* TaN(100) (cubic, clean, distorted), surface Ta atom (bonded to 5 N, and to O of the adsorbate; 0.6 Å below the adsorbate-free surface's top heavy atom; one of 2 alike) beside intact adsorbed CF3COOH, coverage 0.65 per nm²: RPBE ΔSCF on r2SCAN+rVV10 geometries (remark: its lab check passed, but had no case like this; the thin slab distorts; the surface is metastable, as it has a lower form; the slab is probably too thin, so it may be 0.4 eV off; its calibration, in a metal, may not carry over) Ta 4f7/2 core-level binding energy relative to EF (calibrated against one experimental peak) 23.97 eV
* pristine Ta(110), surface Ta atom (bonded to 10 Ta, and to 2 O of the adsorbate; 0.1 Å above the adsorbate-free surface's top heavy atom) beside reacted H2O2 (split into 2 × OH (on Ta)), coverage 0.81 per nm²: r2SCAN ΔSCF on r2SCAN+rVV10 geometries (remark: other products may be lower) Ta 4f7/2 core-level binding energy relative to EF (calibrated against one experimental peak) 22.37 eV, Ta 4f7/2 relative binding energy (substrate line set to zero) 0.81 eV, Ta 4f7/2 initial-state shift vs. the substrate line 0.91 eV, final-state component of the Ta 4f7/2 CLS (referenced to the substrate line) -0.10 eV